First-principles data

* PH3 adsorbed on the clean Ru(10-10) surface, 1.09 intact molecules per nm²: r2SCAN+rVV10 (remark: at best metastable, as a reacted form is lower in r2SCAN+rVV10) net Bader charge on the adsorbate 0.14 e, work function change on adsorption -0.57 eV
* IrCl(CO)3 on CH3-precovered Ir(111) (5.8 CH3/nm²), 1.03 nm² of surface per periodic cell: rev-vdW-DF2 (remark: an adsorbed state may be short-lived) net Bader charge on the adsorbate -0.32 e, work function change on adsorption 0.32 eV, highest harmonic wavenumber of the adsorbate 2030 cm-1
* HBr adsorbed on Si-terminated tetragonal MoSi2(112) precovered with 6.5 Br per nm², 1.24 nm² cell: rev-vdW-DF2 (remark: the surface itself rearranges; the layer has a lower arrangement that the search missed) net Bader charge on the adsorbate -0.02 e, work function change on adsorption 0.16 eV, highest harmonic wavenumber of the adsorbate 2372 cm-1
* MoOCl3 adsorbed on Mo(110) with an O precoverage of 10.7 nm⁻², 1.12 nm² of surface per periodic cell: rev-vdW-DF2 (remark: the layer rearranges into a higher form than its reference, and a lower one may exist; an adsorbed state may be short-lived; it may split as it lands; a ligand has nearly left the adsorbed molecule; the layer has a lower arrangement that the search missed) net Bader charge on the adsorbate -1.25 e, work function change on adsorption 0.14 eV, highest harmonic wavenumber of the adsorbate 534 cm-1